| crystal | space group | system | theory | remark | result |
|---|---|---|---|---|---|
| hexagonal Al₆MnGe₂ | P6̄2m, no. 189 | in the MnAl₆Si₂ lattice | OFR2 | - | density of states within about 0.2 eV of the Fermi level 0.302 states/eV per atom |
| RuCuP | F-43m | on the lattice of RuPtP | LDA | - | density of states within about 0.2 eV of the Fermi level 0.526 states/eV per atom; mean Fermi velocity 5.884 10⁵ m/s |
| rhombohedral TiFeBiSrO₆ | R3, no. 146 | - | PBEsol | not the ground state | bulk modulus 123 GPa |
| hexagonal PuF₃ | P6₃/m, no. 176 | - | SevenNet-0 (machine-learned potential) | - | bulk modulus 51 GPa |
| α-MnMoO4-type VCrO₄ | C2/m, no. 12 | external pressure of 4.5 GPa | r2SCAN+rVV10 | - | net magnetic moment 0.50 μB per atom |
| orthorhombic PbSiGe₂ | Pmm2, no. 25 | - | TASK | - | density of states within about 0.2 eV of the Fermi level 0.029 states/eV per atom |
| trigonal Cd₃HgSe₂Te₂ | P3m1, no. 156 | - | WC | - | formation energy -0.39 eV per atom |
| orthorhombic Na₂BrI | Imma, no. 74 | - | PBEsol+D3 | - | shear modulus (Hill average) 12.03 GPa; Young's modulus (Hill average) 30.54 GPa; Poisson's ratio (Hill average) 0.270; longitudinal speed of sound in a polycrystal 3.218 km/s; transverse speed of sound in a polycrystal 1.807 km/s |
| cubic Co₂Pu | Fd3̄m, no. 227 | - | MACE-MPA-0 (machine-learned potential) | - | longitudinal speed of sound in a polycrystal 3.784 km/s; transverse speed of sound in a polycrystal 1.555 km/s; elastic Debye temperature 212.8 K |
| BaGe4O9 | P321 | - | HSE03 | - | computed band gap 4.94 eV |
| monoclinic Au₄PtCr₃ | P2/m, no. 10 | -1.2% [100] uniaxial strain | PET-OMat-S (machine-learned potential) | - | energy relative to the unstrained cell 1.955 meV/atom; uniaxial stress, positive in tension -2.655 GPa |
| C11H12FIN4O3 | P1 | at 2 GPa | HSE06+D3(BJ) | doubtful | hole mass (harmonic mean over directions) 1.917 m_e |
| monoclinic Zn₄Mg₂Se₅Te | Cm, no. 8 | (100) biaxial strain, ε = +2% | HSE06 | - | longest distance from Mg to its first shell of neighbours 2.756 Å; strain normal to the (100) plane -1.310 % |
| orthorhombic HgMgSeTe | Pmm2, no. 25 | - | PBEsol | - | hole mass (harmonic mean over directions) 0.148 m_e |
| GaGe | F-43m | on the lattice of SnGe | PET-OMat-S (machine-learned potential) | without LO-TO splitting | highest zone-center phonon frequency 102 cm⁻¹ |
| trigonal CuTiB | P3̄m1, no. 164 | - | r2SCAN | - | formation energy -0.46 eV per atom |